Computed values

At the MACE-MPA-0 (machine-learned potential) level, the (010) surface of TiSnO4 [Cmmm] (6.7 Å film) shows a surface energy σ of 0.60 J/m2. At the PBE level, a (010) slab of IrO4Rh [#65] (thickness t = 6.4 Å) shows a nearest-neighbor distance averaged over all atoms of 1.969 Å, a geometric slab thickness excluding atomic radii of 5.812 Å and a minimum interatomic distance of 1.966 Å. According to r2SCAN, a substitutional Ag impurity at the Hg site (site 3 of 3) in CdHg3MgS5 [#44] (6.67% Ag-doped) has a cell parameter a of 4.143 Å, a length of lattice vector b of 4.139 Å, a unit-cell edge length c of 29.22 Å, a mean dopant–neighbour distance over the 4 closest atoms of 2.528 Å and a relative variation of the volume per atom of -0.501 %. At the LDA level, BaSrZr2O6 [Imm2] shows an average volume per atom of 13.9 Å³ per atom. According to r2SCAN, a neutral vacant O site (site 1 of 2) in AlGaO3 [#155] (40-atom simulation cell, with respect to the elemental phases) has a formation enthalpy of 5.42 eV. At the PBEsol level, Co3MnNi2Pt2 [#12] shows a density of states within about 0.4 eV of the Fermi energy of 1.115 states/eV per atom, a degree of spin polarisation around EF of -39.83 % and a maximum spin magnetic moment on a single atom of 3.103 μB. According to SevenNet-0 (machine-learned potential), a (11-20) slab of HgS2Zn [#156] (thickness t = 3.9 Å) has a surface energy σ of 0.14 J/m2. At the PBE level, Te substituting for Sb in InGaPSb [Pmm2] (25% Te) shows a cell parameter a of 4.303 Å, a length of lattice vector b of 4.326 Å, a unit-cell edge length c of 6.152 Å, a mean dopant–neighbour distance over the 4 closest atoms of 2.848 Å and a relative variation of the volume per atom of 1.876 %. According to PBE+D3(BJ), Br5Cs2IPb2 [#139] (remark: doubtful: it includes the strain energy of another functional's geometry) has a formation energy from the elements of -1.46 eV per atom. According to PBEsol, the (100) surface of LiLaBi2 [P4/nmm] (6.8 Å film) has a surface energy σ of 0.96 J/m2. According to MACE-MPA-0 (machine-learned potential), CNZr2 [#12] has a formation energy from the elements of -1.25 eV per atom. At the SCAN level, the (0001) surface of β-Ge3N4 [P63/m] (4.6 Å film) (remark: doubtful: it includes the strain energy of another functional's geometry) shows a surface energy σ of 2.35 J/m2.